DFT results

crystal & symmetry & method & G [GPa] & Young's modulus E [GPa] & Poisson ratio (ν) & crystallographic density D$_{x}$ [g cm⁻³] & bulk modulus (K) [GPa] & universal anisotropy index A^U & experiment \\
\hline
monoclinic potassium gadolinium palladium oxide (KGdPdO$_{3}$) & C2/m & r2SCAN & 47.7 & 121 & 0.27 & 6.44 & 72.8 & 2.1 & - \\
Hf2Cr4Al3C3 & C2/c & r2SCAN & 133 & 309 & 0.16 & 7.53 & 151 & 0.02 & - \\
AgPdIrO6 & P-31c & r2SCAN & 33.7 & 91.4 & 0.36 & 7.82 & 91.5 & 3.3 & - \\
cubic rubidium nickel fluoride (Rb$_{2}$NiF$_{6}$) & Fm-3m & r2SCAN+U & 10.3 & 26.7 & 0.30 & 3.84 & 22.2 & 0.02 & - \\
tetragonal manganese palladium platinum phosphide (MnPd$_{4}$PtP) & P4/mmm & r2SCAN & 66.9 & 179 & 0.34 & 11.2 & 182 & 0.52 & - \\
rhombohedral Sc-Co-Ir compound Sc$_{4}$CoIr$_{2}$ & R-3m & r2SCAN & 47.5 & 125 & 0.32 & 8.07 & 117 & 0.52 & - \\
rhombohedral thallium gadolinium selenide (TlGdSe$_{2}$) & R-3m & r2SCAN+rVV10 & 25.7 & 64.8 & 0.26 & 7.42 & 44.8 & 0.85 & TlGdSe2 (monoclinic): density = 7.13 g/cm³ (X-ray) \\
monoclinic ruthenium oxide (Ru$_{2}$O$_{5}$) & C2/m & r2SCAN & 57.3 & 149 & 0.30 & 5.38 & 93.3 & 3.1 & - \\